{"formula": "Ti in place of one Ru atom 3.0 Å below the Ru(10-10) surface", "xc": "BEEF-vdW on rescaled rev-vdW-DF2 geometries", "remark": "the same calculation in rev-vdW-DF2 missed its lab check on pure metals", "Ti_Ru defect formation energy with chemical potentials from solid Ti and solid Ru [eV]": -1.34, "energy of segregation from the corresponding site 4.6 Å deep to this site (negative if favorable) [eV]": -0.24}
{"formula": "P in place of one Si atom 2.7 Å below the Si-terminated hexagonal MoSi2(10-11) surface", "xc": "BEEF-vdW on rescaled rev-vdW-DF2 geometries", "remark": "the same calculation in rev-vdW-DF2 missed its lab check on pure metals", "ΔE for host + PH₃(g) → host with P in place of one Si + 3/2 H₂(g) + Si(s) [eV]": 0.05, "energy of segregation from the corresponding site 4.5 Å deep to this site (negative if favorable) [eV]": -0.09}
{"formula": "As in place of one Ti atom in the top plane of the Si/Ti-terminated C54-TiSi2(131) surface", "case": "cell edges a₀ < b₀ < c₀", "xc": "rev-vdW-DF2", "remark": "this method missed its lab check on pure metals; metastable, as the impurity lies lower away from the site", "ΔE for host + AsH₃(g) → host with As in place of one Ti + 3/2 H₂(g) + Ti(s) [eV]": 0.30, "energy of segregation from the corresponding site 4.6 Å deep to this site (negative if favorable) [eV]": -2.79}
{"formula": "substitutional Br at the Si site 2.5 Å below the Ni/Si-terminated NiSi(111) surface", "case": "c > a > b cell setting", "xc": "r2SCAN+rVV10 on rescaled rev-vdW-DF2 geometries", "remark": "the same calculation in rev-vdW-DF2 missed its lab check on pure metals", "formation energy of substitutional Br on the Si site relative to HBr(g) − 1/2 H₂(g) and Si(s) [eV]": 3.37, "energy of segregation from the corresponding site 4.9 Å deep to this site (negative if favorable) [eV]": -0.05}
{"formula": "Sc_Mo defect 2.1 Å below the Mo(110) surface", "xc": "BEEF-vdW on rescaled rev-vdW-DF2 geometries", "remark": "the same calculation in rev-vdW-DF2 missed its lab check on pure metals", "Sc_Mo defect formation energy with chemical potentials from solid Sc and solid Mo [eV]": -0.12, "energy of segregation from the corresponding site 4.4 Å deep to this site (negative if favorable) [eV]": 0.08}